When the recoil ejection of Mo from the surface of initially bare Mo(100), then modified (added S: 1.3 per nm²) (kick along the outward normal to the Mo atom, which has 9 Mo-Mo and 1 Mo-S bonds to the surface and lies 1.42 Å below the highest atom, 0.79 nm² cell at 0 K, one trajectory after a recoil of 7.485 eV) is calculated with r²SCAN molecular dynamics, the magnetisation integrated within the Mo's atomic spheres at t = 14.84 fs is 0.29 Bohr magnetons, the magnetisation integrated within the Mo's atomic spheres at t = 28.18 fs is 2.64 Bohr magnetons, the magnetisation integrated within the Mo's atomic spheres at t = 46.5 fs is 3.61 Bohr magnetons, the magnetisation integrated within the Mo's atomic spheres at t = 67.99 fs is 4.08 Bohr magnetons, the magnetisation integrated within the Mo's atomic spheres at t = 93.04 fs is 4.28 Bohr magnetons and the magnetisation integrated within the Mo's atomic spheres at t = 122.77 fs is 4.40 Bohr magnetons.